tetragonal YZr2Au in P4mm by SCAN -> ΔHf -0.46 eV atom⁻¹
cubic Be4Se3O in P-43m by r2SCAN meta-GGA -> direction-averaged hole mass mh (harmonic mean) 0.473 m₀, highest Γ-point phonon frequency of the simulation cell 657.1 cm^-1, ΔH_mix relative to BeSe (F-43m) and BeO (F-43m) 283.3 meV/atom
trigonal In5AlN5As in P3m1 by PET-OMAD-S (machine-learned potential) (remark: without LO-TO splitting) -> highest optical phonon frequency at Γ 703 cm^-1
trigonal Ba3SrTaNbSe9 in P3m1 by WC (remark: doubtful: it includes the strain energy of another functional's geometry) -> ΔHf -1.32 eV atom⁻¹
orthorhombic SrAgZn2Ga in Imm2 by HSE06 hybrid DFT -> DOS within ~0.2 eV of EF 0.346 states/eV per atom
hexagonal Ti3Cu4Ge2 in P-62m by DFT-LDA -> ΔHf -0.40 eV atom⁻¹
orthorhombic KGaH2 in Cmcm by SG4 -> G_Hill 12.05 GPa, VRH Young's modulus 30.06 GPa, VRH Poisson's ratio 0.247, longitudinal wave velocity of the polycrystalline aggregate 3.723 km s⁻¹, speed of sound (shear waves, polycrystal) 2.157 km s⁻¹, Debye temperature from elastic constants 273.1 K
orthorhombic Mg2CdO3 in Pmmm, fixed Mg2ZnO3 cell by r2SCAN meta-GGA -> mean nearest-neighbor separation 2.063 angstrom, mean distance d_avg of the 6 nearest atoms from the Cd site 2.163 angstrom
rhombohedral Ba2OsBiO6 in R-3, under 6 GPa by WC (remark: not the ground state) -> largest local magnetic moment (spin contribution) 1.579 Bohr magnetons
CsPdBr3 in C2/m, +4.5% biaxial strain in the (100) plane by M06-SX -> theoretical minimum direct band gap 3.166 eV
orthorhombic Mo2CSi in Pmm2 by PET-MAD-S 1.6 (machine-learned potential) -> G_Hill 102.4 GPa, VRH Young's modulus 267.8 GPa, VRH Poisson's ratio 0.307, longitudinal wave velocity of the polycrystalline aggregate 7.005 km s⁻¹, speed of sound (shear waves, polycrystal) 3.695 km s⁻¹, Debye temperature from elastic constants 525.3 K
trigonal Au2Se in P-3m1 by GGA-PBEsol -> mean atomic volume 19.5 A^3/atom
cubic Fe2NiSn in F-43m by GGA-PBEsol -> magnetic moment per atom 1.26 μB per atom
tetragonal Sr2InO3Cl in P4/nmm by SCAN+rVV10 -> mean atomic volume 17.3 A^3/atom
tetragonal InGaAl2Sb4 in P-42m by r2SCAN meta-GGA -> CBM effective mass 0.13 m₀
Bi2STeBr2 in P3m1 by rVV10 -> lowest zone-center optical phonon frequency (negative if imaginary) 20.60 cm^-1
Hf3Si2 in P4/mbm, -1% biaxial strain in the (110) plane by GGA-PBEsol -> DOS within ~0.2 eV of EF 0.691 states/eV per atom, energy relative to the unstrained structure 3.103 meV/atom, mean in-plane stress (negative in compression) -2.855 GPa
TeAsBr in P63mc by rVV10 -> mean atomic volume 29.7 A^3/atom
rhombohedral RhSc3S6 in R-3 by r2SCAN meta-GGA -> highest Γ-point phonon frequency of the simulation cell 366.6 cm^-1
Rb2Li2CaZnSe4 in C222 by evGW0@PBEsol -> theoretical E_gap 3.73 eV
monoclinic YNbSe4 in C2/c, (010) plane strained biaxially by -2% by GGA-PBEsol -> DOS within ~0.4 eV of EF 0.203 states/eV per atom, energy relative to the unstrained structure 7.322 meV/atom, mean in-plane stress (negative in compression) -2.471 GPa
trigonal Si2CGe in P3m1, (0001) plane strained biaxially by +2.4% by GGA-PBEsol -> DOS within ~0.2 eV of EF 0.228 states/eV per atom, ⟨vF⟩ 4.614 10⁵ m/s, direction-averaged Drude plasma frequency 3.142 eV, intraband plasma frequency ωp (E ∥ ab) 3.620 eV, free-carrier plasma energy in the c direction 1.845 eV, direction-averaged ρλ 25.78 10⁻¹⁶ Ω m²
Na2InScS4 in P-3m1 by HSE06 hybrid DFT -> ΔHf -1.46 eV atom⁻¹
B2 RhGa in Pm-3m by r2SCAN meta-GGA -> electron-phonon mass enhancement parameter λ 0.264, mean free path of electrons at 300 K 14.28 nm
monoclinic Ag3Au3H4F2 in Cm by PET-MAD-S 1.6 (machine-learned potential) -> ΔHf -0.23 eV atom⁻¹
gamma-copper iodide, under 1 GPa by HSE06 hybrid DFT -> theoretical E_gap 2.78 eV; vs observed: CuI (sphalerite, F-43m) at ambient pressure: band gap = 2.95 eV (298 K, direct)
ScAlN2 in P4/nmm, at 4.5 GPa by HSE06 hybrid DFT -> mean atomic volume 9.8 A^3/atom
MgZn3Se2Te2 in Cm by r2SCAN meta-GGA -> lowest zone-center optical phonon frequency (negative if imaginary) 48.39 cm^-1
tetragonal Cs3RbTeHI in I4mm by PET-MAD-S 1.6+D3(BJ) (machine-learned potential) -> c44 4.81 GPa, highest Γ-point phonon frequency of the simulation cell 603.3 cm^-1, ΔH_mix relative to Cs4TeHI (I4mm) and Rb4TeHI (I4mm) 17.09 meV/atom, VRH Poisson's ratio 0.271, longitudinal wave velocity of the polycrystalline aggregate 2.269 km s⁻¹, speed of sound (shear waves, polycrystal) 1.273 km s⁻¹
ZnPt2Si2 in C2/m, on the lattice of MgPt2Si2 by AM05 -> DOS within ~0.2 eV of EF 0.348 states/eV per atom
tetragonal AgBiW2O8 (silver bismuth tungstate) in I-4 by GGA-PBEsol -> εs 28.3
rhombohedral TaWTiC3 in R3 by GGA-PBEsol (remark: doubtful) -> bulk resistivity at room temperature 106.8 μΩ-cm